Simulation summary

- AgCuF3 (space group Pnma): DFT-r2SCAN formation energy per atom -1.58 eV atom⁻¹
- Ti3Al2K2O10 (space group C2/m): r2SCAN+rVV10 density ρ 3.68 g cm⁻³, energy relative to competing phases 72 meV per atom, crystal binding energy relative to isolated atoms 6.19 eV atom⁻¹
- NiFe2O4 (space group P-1): r2SCAN+U density ρ 5.33 g cm⁻³; vs experiment: NiFe2O4 (spinel, Fd-3m): density = 5.37 g/cm³ (X-ray density)
- Ti3CoAl8 (space group C2/m): DFT-PBE density ρ 3.83 g cm⁻³, energy relative to competing phases 27 meV per atom, crystal binding energy relative to isolated atoms 4.44 eV atom⁻¹, electronic density of states at the Fermi level N(EF) 0.45 per eV per atom